Simulation summary

## a Si dangling bond (backed by two C and one N) near the interface of nitrided SiO2 on 4H-SiC(11-20), 0.6 Å into the 4H-SiC from interface 1, total charge 0, reaction: Si-F + H2O → Si-OH + HF
r2SCAN + harmonic transition-state theory results
remark: one path at one site in one model; an end point may not be fully relaxed; the reactants have a lower arrangement; only H's modes are counted, with one too many at the saddle; no tunnelling; not checked against measurements
hydrogen/deuterium rate ratio of the forward reaction at 125 °C: 2.8
hydrogen/deuterium rate ratio of the forward reaction at 400 °C: 1.7

## a regular Si-O bond near the interface of amorphous SiO2 on amorphous InGaZnO4 (model 2), 2.1 Å into the amorphous SiO2 from interface 1, total charge 0, reaction: Si-O + H2O → Si-OH + H-O
r2SCAN + harmonic transition-state theory results
remark: one path at one site in one model; may include a change elsewhere in the stack; only H's modes are counted, with one too many at the saddle; no tunnelling; not checked against measurements
hydrogen/deuterium rate ratio of the forward reaction at 125 °C: 1.3
hydrogen/deuterium rate ratio of the forward reaction at 400 °C: 1.2
k_H/k_D for the reverse reaction at 125 °C: 1.1
k_H/k_D for the reverse reaction at 400 °C: 1.1

## Si DB (SiO2≡Si•) near the SiO2/strained Si0.75Ge0.25(110) interface (Si0.75Ge0.25 lattice-matched to Si), 1.4 Å into the amorphous SiO2 from interface 1, total charge 0, reaction: Si-H → H in one of that atom's back bonds
r2SCAN + harmonic transition-state theory results
remark: one path at one site in one model; the bonds that change differ from those named; a lower spin state wasn't relaxed; only H's modes are counted; no tunnelling; the same calculation in HSE06 missed its lab check
hydrogen/deuterium rate ratio of the forward reaction at 125 °C: 1.8
hydrogen/deuterium rate ratio of the forward reaction at 400 °C: 1.6
k_H/k_D for the reverse reaction at 125 °C: 1.5
k_H/k_D for the reverse reaction at 400 °C: 1.5

## vacant O site near the boundary between non-crystalline HfO2 and non-crystalline InGa3Zn2O8, 2.6 Å into the amorphous InGa3Zn2O8 from interface 2, total charge 0, reaction: the O vacancy + H2 → 2 H on its cations
r2SCAN + harmonic transition-state theory results
remark: one path at one site in one model; the H2 is bound to the site; only H's modes are counted; no tunnelling; not checked against measurements
hydrogen/deuterium rate ratio of the forward reaction at 125 °C: 3.2
hydrogen/deuterium rate ratio of the forward reaction at 400 °C: 2.3
k_H/k_D for the reverse reaction at 125 °C: 1.9
k_H/k_D for the reverse reaction at 400 °C: 1.6

## O monovacancy near the interface of Al2O3-capped, Ga-terminated GaAs(001), 5.8 Å into the amorphous Al2O3 from interface 1, the upper cation-terminated (001) face of GaAs against Al2O3, total charge +1, reaction: H in the O vacancy → the vacancy + H on a nearby anion
r2SCAN + harmonic transition-state theory results
remark: one path at one site in one model; an end point may not be fully relaxed; only H's modes are counted; no tunnelling; not checked against measurements
hydrogen/deuterium rate ratio of the forward reaction at 125 °C: 1.6
hydrogen/deuterium rate ratio of the forward reaction at 400 °C: 1.5
k_H/k_D for the reverse reaction at 125 °C: 4.6
k_H/k_D for the reverse reaction at 400 °C: 2.7

## vacant O site near the boundary between non-crystalline Al2O3 and non-crystalline InGaZn4O7, 6.4 Å into the amorphous InGaZn4O7 from interface 1, total charge +1, reaction: H in the O vacancy → the vacancy + H on a nearby anion
r2SCAN + harmonic transition-state theory results
remark: one path at one site in one model; only H's modes are counted; no tunnelling; not checked against measurements
hydrogen/deuterium rate ratio of the forward reaction at 125 °C: 1.7
hydrogen/deuterium rate ratio of the forward reaction at 400 °C: 1.5